When orthorhombic dicalcium silicide in Pnma is calculated with r2SCAN, the density is 2.18 g/cm³, the energy above competing phases is -43 meV/atom and the cohesive energy is 3.49 eV/atom. In the lab, it shows a density of 2.12 g/cm³ (X-ray).